First-principles data

BaO₇Si₂Zn₂ [Cmcm] by r2SCAN+rVV10 -> bulk modulus 95 GPa
B31 GeRh, (010) face by r2SCAN -> work function 4.61 eV
CaHfSb₂ [R3̄m] by PBEsol -> volume 26.9 Å³ per atom
Ga₃N₂₀O₅₆W [P1] by r2SCAN -> density 2.44 g/cm³, energy above competing phases 51 meV/atom, cohesive energy 3.79 eV/atom
Ge₃La₄ [I4̄3d] by r2SCAN+rVV10 -> shear modulus 32 GPa, Young's modulus 80 GPa
Al₄O₁₁Y₄ [P1] by HSE06 -> calculated least direct gap 3.01 eV
ordered Cd₀.₇₅Zn₀.₂₅S [P4̄3m] by r2SCAN+rVV10 -> electrons' least distance to the next band, among the states near their edge 1.99 eV, electron mass in the lightest direction 0.17 mₑ, electron mass in the heaviest direction 0.17 mₑ, distance from the electrons' edge to the other spin's 0.00 eV, electrons' distance to the next band at their edge 2.07 eV, holes' least distance to the next band, among the states near their edge 0.00 eV
Cu₇₂Si₂₃Sn [P6̄m2] by r2SCAN -> magnetic moment 0.00 μB per atom
Zn16Si15CAs16P16 [C2] by r2SCANh -> calculated band gap with spin-orbit coupling 1.81 eV, density 4.17 g/cm³, energy above competing phases 55 meV/atom
Ca₂GdO₃ [P3̄m1], (101̄2) face by r2SCAN+rVV10 -> work function 3.21 eV
Bi₇Cs₃Se₁₂ [Cm] by r2SCAN+rVV10 -> density 6.41 g/cm³, energy above competing phases 3 meV/atom, cohesive energy 3.10 eV/atom
LaPd₃S₄ [Pm3̄n] by r2SCAN -> density 6.28 g/cm³, energy above competing phases -40 meV/atom, cohesive energy 4.63 eV/atom, states at Fermi level 0.44 per eV per atom
AlNZr₂ MAX phase, (101̄1) face by PBEsol -> work function 3.92 eV
BiGaS₃ [Ama2] by r2SCAN+rVV10 -> density 4.87 g/cm³, energy above competing phases 43 meV/atom, cohesive energy 3.55 eV/atom
CuInMo₂O₈ [C2/c], carriers: electrons by HSE06 -> electron mass in HSE06, in the lightest direction 1.19 mₑ, electron mass in HSE06, in the heaviest direction 4.67 mₑ, assured density-of-states mass of the electrons in HSE06 3.09 mₑ, complexity factor of the electrons in HSE06 2.4, assured complexity factor of the electrons in HSE06 2.4, least vertical distance from the electrons' band to the next, near its edge, in HSE06 0.36 eV
Ir₃LiTi₂ [P4/mmm] by r2SCAN -> shear modulus 79 GPa, Young's modulus 209 GPa